Q: What does PET-OMat-S (machine-learned potential) give for Ba2BiTaO6 [R-3]?
A: The mean atomic volume is 16.2 Å³ per atom.

Q: What does DFT (LDA) give for Ge2SSe [Pmn21]?
A: The mean atomic volume is 20.8 Å³ per atom.